Simulation summary

formula  space group  system  method  remark  result
ordered Hf$_{0.5}$Zr$_{0.5}$O$_{2}$  P-1, no. 2  Cr$_\text{Zr}$, ordered compound, μ$_{i}$ set to the pure elements  HSE06  a hybrid suits this metal reservoir poorly; not checked against measurements  defect formation energy of the -2 charge state for E$_{F}$ at the valence band edge 12.35 eV
cubic SrTiO$_{3}$  Pm-3m, no. 221  Si$_\text{O}$, under the most favourable growth conditions for the dopant, Δμ_Si = -0.59 eV and Δμ_O = -5.03 eV relative to the elemental phases  r2SCAN with HSE06 band edges  the perfect host is probably unstable at 0 K; an unsure finite-size correction; not checked against measurements  defect formation energy of the +6 charge state for E$_{F}$ at the valence band edge -13.57 eV; E$_{form}$ (E$_{F}$ at midgap) -3.57 eV
bixbyite In$_{2}$O$_{3}$  Ia-3, no. 206  Cl$_\text{O}$, under the most favourable growth conditions for the dopant, Δμ_Cl = -1.86 eV and Δμ_O = -3.01 eV relative to the elemental phases  r2SCAN with HSE06 band edges  not converged with the cell's size; not checked against measurements  defect formation energy of the +1 charge state for E$_{F}$ at the valence band edge -1.15 eV; E$_{form}$ (E$_{F}$ at midgap) 0.16 eV
WO$_{3}$  P2$_{1}$/c, no. 14  Ga$_\text{W}$, under the most favourable growth conditions for the dopant, Δμ_Ga = -3.57 eV and Δμ_W = -5.96 eV relative to the elemental phases  r2SCAN with HSE06 band edges  not checked against measurements  defect formation energy of the +2 charge state for E$_{F}$ at the valence band edge 1.84 eV; defect formation energy of the +1 charge state for E$_{F}$ at the valence band edge 3.15 eV; defect formation energy of the 0 charge state for E$_{F}$ at the valence band edge 4.55 eV; defect formation energy of the -3 charge state for E$_{F}$ at the valence band edge 8.89 eV
ordered Ge$_{0.25}$Si$_{0.75}$  P-4m2, no. 115  Co$_\text{Ge}$, alloy with ordered site occupancies, growth conditions best suited to forming the defect, μ_Co − μ_Co(elemental) = -1.23 eV, μ_Ge − μ_Ge(elemental) = 0 eV  r2SCAN with HSE06 band edges  not checked against measurements  defect formation energy of the +1 charge state for E$_{F}$ at the valence band edge 2.85 eV; defect formation energy of the 0 charge state for E$_{F}$ at the valence band edge 3.06 eV; defect formation energy of the -1 charge state for E$_{F}$ at the valence band edge 3.73 eV; defect formation energy of the -2 charge state for E$_{F}$ at the valence band edge 4.99 eV; E$_{form}$ (E$_{F}$ at midgap) 3.06 eV
monoclinic ZrO$_{2}$  -  Mo$_\text{i}$, Δμ$_{i}$ = 0 for all elements, relative to the elemental phases  HSE06  a lower state may be missing; an unsure finite-size correction; a hybrid suits this metal reservoir poorly; not checked against measurements  defect formation energy of the +6 charge state for E$_{F}$ at the valence band edge -9.42 eV
3C-SiC  F-43m, no. 216  Cu$_\text{C}$, under the most favourable growth conditions for the dopant, Δμ_Cu = -0.1 eV and Δμ_C = -0.59 eV relative to the elemental phases  r2SCAN with HSE06 band edges  a lower state may be missing; not checked against measurements  defect formation energy of the +1 charge state for E$_{F}$ at the valence band edge 4.23 eV; defect formation energy of the 0 charge state for E$_{F}$ at the valence band edge 6.05 eV
FeSi-type RuSi  P213  interstitial C, in the growth that favours it most, with chemical potentials relative to the elements of 0 eV for C  r2SCAN with HSE06 band edges  an unsure finite-size correction; a lower state may be missing; not checked against measurements  defect formation energy of the +2 charge state for E$_{F}$ at the valence band edge 3.56 eV; defect formation energy of the 0 charge state for E$_{F}$ at the valence band edge 4.20 eV; E$_{form}$ (E$_{F}$ at midgap) 4.20 eV